MgPb₂Se₃ (P3̄m1, No. 164) (+2.4% biaxial strain in (0001), no Poisson relaxation) was studied in DFT (PBEsol), where its electron effective mass m* equals 0.13 m0. Within r2SCAN+SOC, WRu₅N₃ (P3m1, No. 156) is found to have a formation energy per atom of 0.4 eV atom⁻¹.